DFT results

Lu₄B₂O₉ in P2₁/c | DFT-r2SCAN | total magnetic moment per atom: 0.0 μB/atom
UZrTe8 in P4/mcc | DFT-r2SCAN (remark: the magnetic order is undecided) | total magnetic moment per atom: 0.2 μB/atom
Cs₂MoF₆ in P3̄m1 | r²SCAN+U (remark: the magnetic order is undecided) | total magnetic moment per atom: 0.2 μB/atom
Tm4SeS5 in P1 | DFT-r2SCAN (remark: 4f moments left out) | total magnetic moment per atom: 0.0 μB/atom
LaMn2F7 in I4/mmm | DFT-r2SCAN | total magnetic moment per atom: 0.0 μB/atom
lithium vanadyl phosphate in P1 | r²SCAN+U+rVV10 (remark: the magnetic order is undecided) | total magnetic moment per atom: 0.0 μB/atom
YCu4Al8 in I4/mmm | DFT-PBE | total magnetic moment per atom: 0.0 μB/atom
CrCoB₂ in Pnma | DFT-PBE | total magnetic moment per atom: 0.0 μB/atom
VCoH in Pmma | DFT-r2SCAN | total magnetic moment per atom: 0.0 μB/atom
BaFe₄O₇ in Pm | r²SCAN+U | total magnetic moment per atom: 0.0 μB/atom
PbYbS2 in R-3m | DFT-r2SCAN | total magnetic moment per atom: 0.0 μB/atom
sodium manganese silicate in Pc | DFT-r2SCAN | total magnetic moment per atom: 0.0 μB/atom
BeCrN₂ in R3m | DFT-r2SCAN | total magnetic moment per atom: 0.0 μB/atom
Ba₃Bi₂TeO₉ in P3̄ | DFT-r2SCAN | total magnetic moment per atom: 0.0 μB/atom
Ge2SeS in Pmc21 | r²SCAN+rVV10 | total magnetic moment per atom: 0.0 μB/atom
TiMnPt in P2₁/m | DFT-r2SCAN | total magnetic moment per atom: 0.0 μB/atom
Li6OI4 in Im-3m | r²SCAN+rVV10 | total magnetic moment per atom: 0.0 μB/atom
K₄CuFeS₄ in I222 | DFT-r2SCAN | total magnetic moment per atom: 0.0 μB/atom
HfCoZnAl₄ in P4/mmm | DFT-r2SCAN | total magnetic moment per atom: 0.0 μB/atom
BaMnCoSi₂ in P4/nmm | DFT-r2SCAN | total magnetic moment per atom: 0.0 μB/atom
KBa₃Ag₄O₈ in I4/mmm | DFT-r2SCAN | total magnetic moment per atom: 0.0 μB/atom
SrPd₂AuAl₂ in Cmmm | DFT-r2SCAN | total magnetic moment per atom: 0.0 μB/atom
ScNi₂Ge in Cmcm | DFT-r2SCAN | total magnetic moment per atom: 0.0 μB/atom
Sc₆BeSbP in P6̄ | DFT-r2SCAN | total magnetic moment per atom: 0.7 μB/atom
Cs2NaUBr6 in Fm-3m | r²SCAN+rVV10 (remark: the magnetic order is undecided) | total magnetic moment per atom: 0.3 μB/atom
Fe₅Ti₃O₁₂ in P1 | r²SCAN+U | total magnetic moment per atom: 0.6 μB/atom
C₄O₂N₄S₂ in C2/m | r²SCAN+D4 | total magnetic moment per atom: 0.0 μB/atom
Be₂BCN in R3m | DFT-HSE06 | total magnetic moment per atom: 0.0 μB/atom
Mg₂MnPBr₃ in P3̄m1 | r²SCAN+rVV10 | total magnetic moment per atom: 0.0 μB/atom
Li₃CaSiN₃ in C2/m | DFT-r2SCAN | total magnetic moment per atom: 0.0 μB/atom
NaPt2AlO6 in Cmcm | r²SCAN+rVV10 | total magnetic moment per atom: 0.0 μB/atom
gallium(II) sulfide in R3̄m | r²SCAN+rVV10 | total magnetic moment per atom: 0.0 μB/atom